Ca16SnMo15O48 (P-1) by r2SCAN+U (remark: the magnetic order is undecided) → net magnetization 0.03 Bohr magnetons per atom
UCoAl (No. 189) by r2SCAN meta-GGA → net magnetization 0.55 Bohr magnetons per atom
Mg$_{2}$GaPN$_{4}$ (No. 7) by r2SCAN meta-GGA → net magnetization 0.00 Bohr magnetons per atom
Ca$_{3}$CoC$_{4}$ (No. 12) by r2SCAN meta-GGA → net magnetization 0.00 Bohr magnetons per atom
AgGaGeSe$_{4}$ (No. 82) by r2SCAN+rVV10 → net magnetization 0.00 Bohr magnetons per atom
Ca$_{24}$AuHf$_{3}$O$_{32}$ (No. 123) by r2SCAN meta-GGA (remark: the magnetic order is undecided) → net magnetization 0.02 Bohr magnetons per atom
RbLuSe2 (R-3m) by r2SCAN meta-GGA → net magnetization 0.00 Bohr magnetons per atom
Zn$_{7}$BeIn$_{8}$Al$_{8}$O$_{32}$ (No. 42) by r2SCANh → net magnetization 0.00 Bohr magnetons per atom
La$_{2}$Pd$_{5}$Ge$_{2}$ (No. 123) by r2SCAN meta-GGA → net magnetization 0.00 Bohr magnetons per atom
La$_{11}$ScIn$_{20}$O$_{48}$ (No. 22) by HSE06 hybrid DFT → net magnetization 0.00 Bohr magnetons per atom
ordered Cd$_{0.75}$Zn$_{0.25}$Te (No. 121) by r2SCAN+rVV10 → net magnetization 0.00 Bohr magnetons per atom
ordered CuIn$_{0.5}$Ga$_{0.5}$S$_{2}$ (No. 82) by HSE06 hybrid DFT → net magnetization 0.00 Bohr magnetons per atom
Y$_{4}$PtS$_{2}$ (No. 63) by r2SCAN meta-GGA (remark: the magnetic order is undecided) → net magnetization 0.06 Bohr magnetons per atom
HfMoN$_{2}$ (No. 194) by r2SCAN meta-GGA → net magnetization 0.00 Bohr magnetons per atom
Rb$_{4}$SnO$_{3}$ (No. 61) by r2SCAN+rVV10 → net magnetization 0.00 Bohr magnetons per atom
In$_{6}$S$_{7}$ (hexaindium heptasulfide) (No. 11) by r2SCAN meta-GGA → net magnetization 0.00 Bohr magnetons per atom
ordered In$_{1.5}$Ga$_{0.5}$O$_{3}$ (No. 206) by HSE06 hybrid DFT → net magnetization 0.00 Bohr magnetons per atom
Tm3Cu4Ge4 (Immm) by r2SCAN meta-GGA (remark: 4f moments left out) → net magnetization 0.00 Bohr magnetons per atom
LaGaSe$_{2}$ (No. 11) by r2SCAN meta-GGA → net magnetization 0.00 Bohr magnetons per atom
ordered KMg$_{0.5}$Zn$_{0.5}$F$_{3}$ (No. 123) by r2SCAN meta-GGA → net magnetization 0.00 Bohr magnetons per atom
Rb$_{4}$BiGa(IO$_{3}$)$_{10}$ (No. 5) by r2SCANh → net magnetization 0.00 Bohr magnetons per atom
NaPd$_{3}$InSn (No. 156) by r2SCAN meta-GGA → net magnetization 0.00 Bohr magnetons per atom
pyrite-type copper diselenide by r2SCAN+rVV10 → net magnetization 0.00 Bohr magnetons per atom
NbSe$_{7}$F$_{48}$ (No. 148) by r2SCAN meta-GGA (remark: the magnetic order is undecided) → net magnetization 0.02 Bohr magnetons per atom
Ge$_{2}$Te$_{3}$ (No. 147) by r2SCANh → net magnetization 0.00 Bohr magnetons per atom
Sr$_{2}$SiTe$_{2}$Se$_{2}$ (No. 11) by r2SCAN+rVV10 → net magnetization 0.00 Bohr magnetons per atom
Cu$_{3}$GeS$_{4}$ (No. 121) by r2SCAN+rVV10 → net magnetization 0.00 Bohr magnetons per atom
Zr3O3N2 (Cmcm) by HSE06 hybrid DFT → net magnetization 0.00 Bohr magnetons per atom
Sc$_{2}$Mg$_{2}$Hf (No. 194) by r2SCAN meta-GGA → net magnetization 0.00 Bohr magnetons per atom
Ca$_{8}$MnGe$_{7}$O$_{24}$ (No. 2) by r2SCANh (remark: the magnetic order is undecided) → net magnetization 0.07 Bohr magnetons per atom
V3Sb4 (C2/m) by r2SCAN meta-GGA → net magnetization 0.00 Bohr magnetons per atom
LaCdPO (No. 129) by HSE06 hybrid DFT → net magnetization 0.00 Bohr magnetons per atom